| Compound | System | Functional | Total spin magnetic moment of the cell [μB] | max. atomic spin moment m_s [μB] |
|---|---|---|---|---|
| manganochromite (MnCr2O4) | neutral Cr-on-Mn antisite (Cr_Mn), 28-atom cell | DFT-r2SCAN | 5 | 4.396 |